| crystal | method | r(Nb-I), leaving ligand, reactant geometry [Å] | summed Wiberg-Mayer bond order to the departing ligand | inverse compliance constant of the breaking bond [N/m] | Q_Bader(L), L = leaving ligand, reactant geometry [e] | vertical bond dissociation energy, electronic energy only [kJ/mol] |
|---|---|---|---|---|---|---|
| gas-phase reaction NbOI3 → NbOI2 + I | PBE0-D3(BJ) | 2.633 | 1.06 | 184 | -0.42 | 338 |